When the 65° (1̄ 1 8̄)/(7 1 2) asymmetric grain boundary in C11b MoSi₂ is calculated with LAK + Landauer transport (remark: the same calculation in r2SCAN missed its lab check on pure metals' clean boundaries; a form of nearly equal energy has another resistance; sensitive to the cell, as the crystal has few channels), the specific resistance is 52.1 fΩ m², the mean electron reflection probability (incident from the (-1 1 -8) grain) is 85.9 %, the mean electron reflection probability (incident from the (7 1 2) grain) is 84.2 % and the Landauer conductance per area is 0.01634 ×10¹⁵ S/m².